Calculations on the arsenic vacancy with 2 added hydrogen atoms near the interface of Al2O3 on As-terminated GaAs(001) (0.7 Å inside the GaAs from interface 1, where its top As-terminated (001) surface meets Al2O3) with TASK (remark: one site in one model; one charge is only metastable; the same calculation in HSE06 missed its lab check) yield a (0/-1) charge transition level above the VBM of GaAs of -0.15 eV.
Calculations on substitutional Ga on the As site near the interface of HfO2 on GaAs(110) (interface 1, upper (110) surface of GaAs adjoining HfO2: site 1.1 Å within GaAs, bonded to 3 Ga + 1 Hf) with r²SCAN (remark: one site in one model; one charge is only metastable; the same calculation in HSE06 missed its lab check) yield a (+2/+1) charge transition level above the VBM of GaAs of -0.59 eV and a (+1/0) charge transition level above the VBM of GaAs of -0.36 eV.
Calculations on V_As near the interface of coherently strained Al0.25Ga0.75As on GaAs(001) (3.5 Å deep in GaAs, measured from interface 1, 4-fold coordinated by Ga) with r²SCAN (remark: one site in one model; a metastable level in HSE06; the defect moves or rebonds away from this site; not converged with the cell's size; the same calculation in HSE06 missed its lab check) yield a (-1/-2) charge transition level above the VBM of GaAs of 0.74 eV and a (-2/-3) charge transition level above the VBM of GaAs of 0.50 eV.